First-principles data

Formula & Space group & Method & Result \\
\hline
Rb5P3O10 & C2/c & r2SCAN & mean Bader basin volume (Rb) 26.6 Å³; mean Bader basin volume (P) 3.0 Å³; mean Bader basin volume (O) 18.1 Å³ \\
monoclinic palladium rhodium telluride (PdRh2Te4) & C2/m & r2SCAN & mean Bader basin volume (Pd) 17.9 Å³; mean Bader basin volume (Rh) 17.7 Å³; mean Bader basin volume (Te) 26.9 Å³ \\
cubic barium chromium neptunium oxide (Ba2CrNpO6) & Fm-3m & r²SCAN+U & mean Bader basin volume (Ba) 21.9 Å³; mean Bader basin volume (Cr) 7.8 Å³; mean Bader basin volume (Np) 14.2 Å³; mean Bader basin volume (O) 12.9 Å³ \\
cubic SrNiZn3 intermetallic & Pm-3m & r2SCAN & mean Bader basin volume (Sr) 19.7 Å³; mean Bader basin volume (Ni) 16.3 Å³; mean Bader basin volume (Zn) 21.0 Å³ \\
cubic RhIrZnIn intermetallic & F-43m & r2SCAN & mean Bader basin volume (Rh) 16.6 Å³; mean Bader basin volume (Ir) 19.5 Å³; mean Bader basin volume (Zn) 10.8 Å³; mean Bader basin volume (In) 13.3 Å³ \\
Cu4Au & C2/m & r2SCAN & mean Bader basin volume (Cu) 11.6 Å³; mean Bader basin volume (Au) 17.6 Å³ \\
Rb4KF5 & I4/m & r2SCAN & mean Bader basin volume (Rb) 26.1 Å³; mean Bader basin volume (K) 20.5 Å³; mean Bader basin volume (F) 18.3 Å³ \\
tetragonal ZnIn2Bi intermetallic & P4/mmm & r²SCAN+rVV10 & mean Bader basin volume (Zn) 18.6 Å³; mean Bader basin volume (In) 24.2 Å³; mean Bader basin volume (Bi) 31.0 Å³ \\
monoclinic Sr2CuZn2 intermetallic & C2/m & r2SCAN & mean Bader basin volume (Sr) 22.3 Å³; mean Bader basin volume (Cu) 26.1 Å³; mean Bader basin volume (Zn) 31.1 Å³ \\
monoclinic potassium scandium protactinium telluride (K3Sc2PaTe6) & C2/m & r²SCAN+rVV10 & mean Bader basin volume (K) 22.0 Å³; mean Bader basin volume (Sc) 12.5 Å³; mean Bader basin volume (Pa) 23.9 Å³; mean Bader basin volume (Te) 47.5 Å³ \\
trigonal Ba3P2Se8 & P-3m1 & r²SCAN+rVV10 & mean Bader basin volume (Ba) 27.8 Å³; mean Bader basin volume (P) 14.1 Å³; mean Bader basin volume (Se) 33.1 Å³ \\
monoclinic sodium silver indium fluoride (NaAg2InF6) & P2_1/c & r2SCAN & mean Bader basin volume (Na) 7.7 Å³; mean Bader basin volume (Ag) 19.3 Å³; mean Bader basin volume (In) 10.9 Å³; mean Bader basin volume (F) 14.0 Å³ \\